Simulation summary

Q: What does r²SCANh give for Ba₃BiSbO₈ [R3m] (without spin polarization)?
A: The average volume per atom is 17.9 Å^3/atom.

Q: What does r2SCAN give for intermetallic Cu₇Al [Fm3̄m]?
A: The average volume per atom is 11.8 Å^3/atom.

Task: estimate the the study of a defect in HSE06 (with r²SCAN's lattice and size correction) result for V on Mg's site in wolframite-type MgMoO4 [P2/c].
Answer: HSE06 donor charge transition level below the conduction band minimum 0.70 eV, HSE06 defect acceptor level above the VBM 3.79 eV and HSE06 depth of the defect's deepest level from the nearer band edge 2.01 eV

Q: What does r2SCAN give for BaSm2O4 [Pnma] (remark: 4f moments left out)?
A: The magnetic moment per atom is 0.00 μB/atom.

Q: What does r2SCAN give for a (001)-oriented intermetallic Pd₃Cu surface [I4/mmm]?
A: The surface energy γ is 1.75 J/m2.

Q: What does r2SCAN give for Zr₃InN (zirconium indium nitride) [Cmcm]?
A: The resistivity–MFP product is 17.7 10⁻¹⁶ Ω m², the resistivity times electron mean free path along the axis where the product is smallest is 9.3 10⁻¹⁶ Ω m², the resistivity–mean free path product along the least favorable axis is 51.0 10⁻¹⁶ Ω m² and the degree of current spin polarization (negative when minority-spin dominated) is 0.00 %.

Task: estimate the r2SCAN result for the (010) face of BaO₃ (barium oxide) [Aea2].
Answer: surface energy γ 0.41 J/m2

Task: estimate the r2SCAN result for the V_Bi⁰ defect in Bi₃O₃S [R3̄].
Answer: change in total supercell magnetisation on introducing a vacancy 0.00 μB